DFT results

r2SCAN+rVV10 gives palladium cluster (n = 5) on a bare alpha-phase Al2O3(0001) substrate (most stable flat-lying geometry) (remark: the flat form isn't level) a shortest Pd-Pd distance within the cluster of 2.51 Å, a shortest distance to a surface O atom of 2.17 Å, a net Bader charge on the cluster of -0.29 e, a net Hirshfeld spin moment on the cluster of 1.8 μB and an adhesion energy against the free cluster frozen in this shape (positive if bound) of 5.29 eV. RPBE predicts that 2-atom palladium cluster on the (0001) surface of cobalt (most stable flat-lying geometry) has a shortest Pd-Pd distance within the cluster of 2.77 Å, a shortest distance to a surface Co atom of 2.49 Å, a net Bader charge on the cluster of -0.44 e, a net Hirshfeld spin moment on the cluster of 0.6 μB and an adhesion energy against the free cluster frozen in this shape (positive if bound) of 5.01 eV. r2SCAN+rVV10 predicts that 6-atom palladium cluster on the (110) surface of molybdenum (most stable flat-lying geometry) has a shortest Pd-Pd distance within the cluster of 2.75 Å, a shortest distance to a surface Mo atom of 2.54 Å, a net Bader charge on the cluster of -3.10 e, a net Hirshfeld spin moment on the cluster of 0.0 μB and an adhesion energy against the free cluster frozen in this shape (positive if bound) of 24.20 eV.